Simulation summary

formula; symmetry; system; method; remark; result
hexagonal tungsten carbide; P-6m2, #187; -; HSE06 with spin–orbit coupling; -; "intrinsic S at 300 K 2 uV/K; intrinsic S at 600 K 7 uV/K; intrinsic S at 900 K 14 uV/K"
SrPd(PO4)2; C2/c; -; r²SCAN; -; "rms atomic displacement of strontium per Cartesian direction at 298 K 0.093 Å; rms atomic displacement of palladium per Cartesian direction at 298 K 0.063 Å; rms atomic displacement of phosphorus per Cartesian direction at 298 K 0.070 Å; rms atomic displacement of oxygen per Cartesian direction at 298 K 0.093 Å"
WSeS; P-3m1; at 600 K; r²SCAN+rVV10; -; "median phonon mean free path for heat conduction 130 nm; median group velocity v_g of the heat carriers 2.7 km/s; median relaxation time of heat-carrying phonons 33 ps"
monoclinic Sr2Ti3O8; C2/m, #12; Ti 2p3/2 core electrons; HSE; -; E_B measured from E_VBM 455.19 eV
tetragonal LiFe2F6; P42nm, #102; -; r²SCAN+U; -; "vibrational free energy at 50 K 53 meV/atom; vibrational free energy at 100 K 51 meV/atom; vibrational free energy at 200 K 41 meV/atom; vibrational free energy at 298 K 22 meV/atom; vibrational free energy at 600 K -76 meV/atom; vibrational free energy at 1000 K -262 meV/atom"
YCu2ScTe4; P2/m; -; HSE06 with spin–orbit coupling; -; "intrinsic S at 300 K 134 uV/K; intrinsic S at 600 K 85 uV/K; intrinsic S at 900 K 78 uV/K"
CdZnGe2P4; I-4; at 300 K; r²SCAN; -; "median phonon mean free path for heat conduction 390 nm; median group velocity v_g of the heat carriers 2.8 km/s; median relaxation time of heat-carrying phonons 130 ps"
Li2TaNbO6; R3; -; r²SCAN; signs depend on the cell's orientation; "purely electronic Pockels coefficient r33 3.37 pm/V; purely electronic Pockels coefficient r51 0.77 pm/V; purely electronic Pockels coefficient r13 0.76 pm/V; purely electronic Pockels coefficient r22 0.01 pm/V; purely electronic Pockels coefficient r11 -0.08 pm/V; purely electronic Pockels coefficient r41 0.00 pm/V"
trigonal Ba2CaO3; P-3m1, #164; valence-band holes; r²SCAN with spin–orbit coupling; -; "Seebeck coefficient α for a doping density of 1e+18/cm³ at 300 K 746 uV/K; Seebeck coefficient α for a doping density of 1e+19/cm³ at 300 K 548 uV/K; Seebeck coefficient α for a doping density of 1e+20/cm³ at 300 K 352 uV/K; Seebeck coefficient α for a doping density of 1e+21/cm³ at 300 K 170 uV/K"
orthorhombic ordered BaTe0.25S0.75; Cmmm, #65; -; r²SCAN+rVV10 and r²SCAN; -; "hole polaron coupling constant (Froehlich alpha) 2.68; polaron binding energy E_p (holes) 74 meV; h⁺ polaron eff. mass 1.2 mₑ; average energy of the polar longitudinal-optic modes 27 meV"
tetragonal ordered Ba0.5Sr0.5F2; I41/amd, #141; -; r²SCAN; -; ΔE_f -4.20 eV atom⁻¹
monoclinic NaFe(SeO4)2; C2/m, #12; -; r²SCAN+U; -; "root mean square displacement (RMSD) of Se along the crystallographic a axis at 298 K 0.094 Å; rms displacement u_rms of Se along [010] at T = 298 K 0.076 Å; Se c-axis RMS displacement at 298 K 0.091 Å; root mean square displacement (RMSD) of O along the crystallographic a axis at 298 K 0.126 Å; rms displacement u_rms of O along [010] at T = 298 K 0.121 Å; O c-axis RMS displacement at 298 K 0.116 Å"
rhombohedral BaAlF6; R-3m, #166; -; r²SCAN; without LO-TO splitting; top zone-centre optical mode 588 1/cm
tetragonal KNaNdNbO5; P4/nmm, #129; -; r²SCAN; -; "Nb c-axis RMS displacement at 298 K 0.067 Å; Nb RMS displacement ⊥ c at 298 K 0.071 Å; O c-axis RMS displacement at 298 K 0.111 Å; O RMS displacement ⊥ c at 298 K 0.091 Å"
orthorhombic thallium thiocyanate; Pbcm, #57; -; r²SCAN; -; "root mean square displacement (RMSD) of N along the crystallographic a axis at 298 K 0.188 Å; rms displacement u_rms of N along [010] at T = 298 K 0.197 Å; N c-axis RMS displacement at 298 K 0.295 Å; root mean square displacement (RMSD) of S along the crystallographic a axis at 298 K 0.174 Å; rms displacement u_rms of S along [010] at T = 298 K 0.164 Å; S c-axis RMS displacement at 298 K 0.208 Å"
trigonal CaSbAsO6; P-31c, #163; -; r²SCAN; -; "max. phonon frequency 734 1/cm; maximum ω_LO(Γ) 734 1/cm; arithmetic mean of the phonon frequencies 411 1/cm; Debye temperature θ_D from the average phonon frequency 788 K; largest phonon band gap 35 1/cm; ZPE 76.4 meV/atom"